CH3CH2OH on the (111) surface of rhodium; optB88-vdW//rev-vdW-DF2 (remark: the same calculation in rev-vdW-DF2 missed its lab check on binding energies); harmonic Gibbs free energy of adsorption at 10 Pa and 200 °C: 0.39 eV; harmonic Gibbs free energy of adsorption at 10 Pa and 300 °C: 0.63 eV; harmonic Gibbs free energy of adsorption at 10 Pa and 400 °C: 0.87 eV
a 6-atom Ag cluster on bare wurtzite ZnO(10-10), unreacted with the surface; HSE06+D3(BJ)//r2SCAN+rVV10 (remark: the same calculation in r2SCAN+rVV10 missed its lab check); energy of the heaped or upright form less the flat-lying form: -0.04 eV
loss of neutral TaCl4 on electron ionization of gaseous TaCl4(OCH2CF3) to leave a rearranged OCH2CF3⁺ cation and 2 free electrons; PBE0-D3(BJ)//ωB97X-D3(BJ) (remark: not checked against measurements); Eth (thermochemical, 0 K): 11.84 eV
HCO adsorbed on Al/Ir-terminated IrAl(110); r2SCAN+rVV10//rev-vdW-DF2 (remark: the same calculation in rev-vdW-DF2 missed its lab check); formation energy relative to CH4(g), H2O(g) and H2(g): 1.19 eV
substitutional Cu on the Ni site 0.7 Å below the Ni-terminated δ-Ni2Si(100) surface, lattice parameters b < a < c; RPBE on rescaled rev-vdW-DF2 geometries (remark: the same calculation in rev-vdW-DF2 missed its lab check on pure metals); ΔE_seg (this site minus the equivalent site at 3.8 Å depth): -0.42 eV
[Au(NH3)(OH)] in aqueous solution, linearly coordinated, singlet spin state; ωB97M-V/SMD//B3LYP-D4 with 12 explicit outer waters (remark: a structure keeps a stray imaginary mode); total IAO charge on the outer water molecules: -0.15 e
non-crystalline In-Zn oxide of metal composition In:Zn = 1:1, Zn atom (bonded to 4 O; 3.99 Å from the defect) at interstitial H (charge -1; as a hydroxyl; nearest metals Zn at 2.4 Å, Zn at 2.6 Å, Zn at 2.7 Å, Zn at 2.7 Å and Zn at 2.9 Å); LAK on r2SCAN geometries (remark: such values missed their lab check; a learned potential made the glass; it may ionize in a larger cell; metals trap two of the electrons, and in HSE06 such forms are almost never as stable as charge +1; includes a lasting rearrangement of the glass); electric quadrupole interaction constant C_Q(⁶⁷Zn): 14.8 MHz
defect complex V_O + 2 F near the heterointerface of an amorphous SiO2 film on amorphous InGaZnO4, 1.2 angstroms inside the InGaZnO4 (amorphous) from interface 2; HSE06 (remark: one site in one model; includes a wider rearrangement of the stack; a lower structure may be missing; not checked against measurements); energy released on binding 2 free F atoms, for EF = E_VBM of amorphous InGaZnO4: 4.51 eV; binding energy of 2 F relative to free atoms (positive = bound), with the Fermi level at midgap of amorphous InGaZnO4: 7.13 eV
bare W(110), reaction Mo(NMe2)4 → Mo(NMe2)3* + NMe2* (Mo(NMe2)4 = tetrakis(dimethylamido)molybdenum), 1.13 nm² cell; r2SCAN+rVV10 (remark: this method missed its lab check on barriers; a higher saddle may lie on the way; other bonds change too); TS energy relative to separated reactants: -4.81 eV
sapphire (aluminum(III) oxide), Ir_Al defect, lowest-energy configuration for each charge state; HSE06 (remark: not checked against measurements); relaxation volume ΔV_rel of the +1 charge state, Fermi energy at the valence band edge: 6.6 Å³; relaxation volume (charge state +1, electron reservoir at the CBM): 14.8 Å³
surface reaction CH2CH* + O* ⟶ CH2C* + OH* on the Ru(10-15) slab; RPBE//rev-vdW-DF2; barrier height from the separately adsorbed reactants: 1.28 eV
gaseous Mn(EtCp), name: (ethylcyclopentadienyl)manganese; ωB97M-V//ωB97X-D3(BJ); ground-state multiplicity: 7
reaction MeCpH* → (MeCp)* + H* on Sc/Si-terminated ScSi(010) (axes c < a < b), MeCpH: 1-methylcyclopentadiene; RPBE//rev-vdW-DF2; forward activation barrier from the adsorbed reactant: 0.23 eV; transition-state energy referenced to the vapor-phase reactant: 0.00 eV
OH-terminated amorphous TiO2 (4.1 OH nm⁻²), H2 adsorbed on a full inhibitor layer of (dimethylamino)trimethylsilane (bound by SiMe3(NMe2) + H* → SiC3H9* + C2H7N; 3.4 per nm²), in-plane cell area 1.46 nm²; transition-state theory on ωB97M-V//r2SCAN+rVV10 (remark: r2SCAN+rVV10 missed its lab check on layers' densities and losses; one patch of a glass that a learned potential made); log10[k_des,mol (s⁻¹)] at 150 °C: 12.9; log10[k_des,mol (s⁻¹)] at 350 °C: 13.1; log10[k_des,mol (s⁻¹)] at 450 °C: 13.1
cobalt metal (space group P63/mmc), cleavage through a sheet of Mg on Co sites in the (0001) plane, Mg areal density 4.78 nm⁻², i.e. 1 per 4 in-plane primitive cells, uncharged cell, interlayer spacing 1.98 Å at the cut; r2SCAN+rVV10 on rescaled PBEsol geometries (remark: not checked against measurements); energy per unit cross-sectional area to cleave into two relaxed surfaces: 3.80 J/m²
α-cristobalite SiO2(101) surface with 4.9 single silanol groups per nm², Hf atom (in C12H14Hf; bonded to 10 C, and to O of the surface) of the adsorbed product of the step O-Hf(MeCp)2(OMe)* + H → O-Hf(MeCp)2* + MeOH (earlier: Hf(MeCp)2Me(OMe) binds at O-H and loses Me as CH4), adsorption density 0.61 nm⁻²; PBEsol ΔSCF on r2SCAN+rVV10 geometries (remark: not checked against measurements; the product may have lower forms; about the mean of a spin-split line; less sure for a transition metal in a compound); core-level Hf 4f7/2 binding-energy shift (relative to Hf bonded to O and 11 C in gaseous Hf(MeCp)2Me(OMe)): 0.02 eV
polar orthorhombic (Pca21) ZrO2 with Ga on 6.25% of the cation sites and F on 3.12% of the anion sites, stress-free, one quasi-random Zr30Ga2O62F2 cell, single domain, axis 1 the long one and 3 along the polarization as counted from fluorite; r2SCAN+rVV10; clamped-ion piezoelectric constant e33: 0.61 C/m²; ion-relaxation contribution to e33: -2.30 C/m²; clamped-ion elastic modulus C33: 428 GPa
CuAu-ordered Ga0.5Al0.5As, Ta_i defect, ordered alloy; r2SCAN with HSE06 band edges (remark: a lower state may be missing; such peaks were too low in GaN); emission peak energy for radiative electron capture in charge state +2: 0.84 eV
GaN constrained to the flat-layered hexagonal structure and containing 12.5% Mg on a cation basis plus compensating V_N on 4.17% of the N sublattice, zero pressure, one Ga42Mg6N46 SQS; r2SCAN (remark: not checked against measurements); energy relative to the wurtzite phase: 364.5 meV per formula unit
single oxygen vacancy with an added NH unit near the amorphous HfO2/amorphous InGaZn4O7 heterointerface, 0.2 angstroms inside the HfO2 (amorphous) from interface 1; r2SCAN (remark: one site in one model; the defect moves or rebonds away from this site; a lower structure may be missing; the passivant doesn't stay bonded at the defect; includes a wider rearrangement of the stack; not checked against measurements); energy of the passivating reaction with atom exchange against N2 and H2 molecules (negative when exothermic), Fermi level mid-gap in amorphous InGaZn4O7: 1.89 eV; ΔE_rxn for passivation from NH3 releasing H2 (exothermic negative), at mid-gap EF of amorphous InGaZn4O7: 2.88 eV
gaseous IrBr4⁻, triplet, anion of: iridium tetrabromide; ωB97M-V//ωB97X-D3(BJ) (remark: the singlet is spin-contaminated, so the true gap is probably about twice this); singlet–triplet splitting ΔEST (singlet minus triplet, no ZPE): 0.28 eV
N dangling bond (backed by three Si) near the interface of Si3N4 on Si(111), 5.1 Å inside amorphous Si3N4 from interface 1, EF set at EV of Si, exchange with H2 molecules; HISS (remark: one site in one model; not checked against measurements); defect formation energy from the H-passivated site, charge state -1: 1.41 eV
elementary step Al(CH3)2Cl* + RuCl4* → Al(CH3)2Cl2* + RuCl3* on Al-terminated RuAl(100); harmonic transition-state theory on RPBE//rev-vdW-DF2 (remark: a bond is so stretched that an adsorbate may be little more than its pieces; close to its periodic image, so may depend on the cell's size; further bonds break past the saddle); log10 of the site-normalized backward rate constant in s⁻¹ at unit coverages, 300 °C: 1.1
interstitial H in amorphous In-Ga-Zn oxide (In:Ga:Zn = 3:1:1), charge -1, as a hydroxyl whose O is bonded to In at 2.20 Å, In at 2.24 Å, with the next O 2.98 Å from H; r2SCAN (remark: a learned potential made the glass; this method's wavenumbers just missed their lab check); harmonic O–H bond-stretching wavenumber: 3700 cm^-1; d_O-H: 0.970 angstrom; Bader atomic charge of H: 0.57 e
F-doped amorphous In-Ga-O (one F_O, In:Ga = 2:1), O site originally coordinated by Ga (1.90 Å) and two In (2.03, 2.18 Å), EF at the CBM, referenced to ½F2 and ½O2; HSE06 (remark: a learned potential made the glass; not checked against measurements; one site in one model); E^f (q = +1): -1.40 eV
rutile TiO2 with 1 Ge for Ti in 8 formula units, (101) film clamped to the lattice of SnO2, space group P1; PBEsol (remark: not checked against measurements); strain energy with respect to the stress-free structure: 132.0 meV per formula unit; mean in-plane stress σ∥ (tension positive): 10.2 GPa; in-plane strain imposed via the basal lattice parameter (positive = tensile): 4.22 %; in-plane strain ε∥ applied via c (> 0 for tension): 9.37 %
the reaction Mo(C6H6)* → Mo* + C6H6* on Mo(110) precovered with 4.5 CN per nm², 1.12 nm² cell; RPBE//rev-vdW-DF2 (remark: the layer rearranges into a higher form than its reference, and a lower one may exist; only an estimate, as no saddle converged); forward activation barrier from the adsorbed reactant: 2.84 eV; activation energy of the reverse reaction from the separately adsorbed products: 1.69 eV
Si–O bond cleavage in Si(OH)3-OGa(OH)2(H2O) (gallium silicate cluster model) by OH⁻ in aqueous solution, extra explicit waters: 3, etchant: 1 M, mechanism: associative; ωB97M-V/SMD//B3LYP-D4 (remark: this method missed its lab check; the metal has fewer neighbors than in many solids, so may react far more easily than its film; the metal may hold too few waters; forms with a further bridge, which can be much lower, were left out); free energy of activation ΔG_act (25 °C, max. rise from reactants or any prior minimum): 104.4 kJ mol⁻¹; per-bond log10 TST rate (rate in s⁻¹) for 1 M etchant at T = 25 °C: -5.5
otherwise hydrogen-covered (000-1) face of 4H-SiC with bilayer steps, reaction SiH3* + H* → SiH2* + H2(g) (elimination from an adsorbed fragment; the group's H leaves with the other site's H) at an atom of a step's edge and the lower terrace's nearest (Si-SiH3 and C-H), in-plane supercell area 2.62 nm²; transition-state theory on ωB97M-V//r2SCAN+rVV10 with a CCSD(T) cluster correction (remark: not checked against measurements); lg(k/s⁻¹) at 1100 °C: 0.6; lg(k/s⁻¹) at 1350 °C: 2.5; lg(k/s⁻¹) at 1600 °C: 3.9
InGaZnO4 with an amorphous structure, 96 O atoms, quenched structure 1, no defects; LAK on r2SCAN geometries (remark: such values missed their lab check; a learned potential made the glass); avg. ¹⁷O QCC magnitude (C_Q, all sites): 3.61 MHz; mean absolute value of C_Q (e²qQ/h) for ¹⁷O at the 54 sites bound to 3 metal centres: 4.50 MHz; mean absolute value of C_Q (e²qQ/h) for ¹⁷O at the 42 sites bound to 4 metal centres: 2.47 MHz
otherwise H-covered Ge(110), band of the bend of SiH bonded to two Cl and Ge (the higher in wavenumber of 2 such; one mode per cell) at the reacting site after the step SiH2Cl2(g) → SiHCl2* + H* (at two bonded surface atoms (bare Ge and bare Ge)), 1.4 nm² cell; PBEsol (remark: the product may have lower forms); harmonic vibrational frequency: 727 cm^-1
gas-phase dissociative ionization e⁻ + In(OMe)2 → In(OMe)⁺ + OCH3 + 2 e⁻; CCSD(T)//ωB97X-D3(BJ) (remark: not checked against measurements); Eth (thermochemical, 0 K): 9.51 eV